Simulation summary

Within HSE06, an As atom (bonded to 1 As at 2.48 Å, 2 Ga at 2.49 to 2.52 Å and 1 Al at 2.77 Å; 0.0 Å from the defect's centre; 1.0 Å into the GaAs from the interface) at an As dangling bond (backed by two Ga and one Al) (charge +1; 1.0 Å into the GaAs from the interface) in a stack of Al2O3 film on the As-terminated GaAs(001) substrate (remark: one small model of the interface) is found to have an IAO partial charge on As in the ground state of -0.08 e.